Crystal & Space group & observed & Method & Cohesive energy with spin-orbit coupling [eV/atom] \\
\hline
CuCrHfS4 & P2/m & - & r²SCAN & 4.75 \\
WO3 & P6_3cm & WO3 (P21/c): cohesive energy = 2439.8 kJ/mol (atomisation enthalpy at 298 K) & r²SCAN & 6.32 \\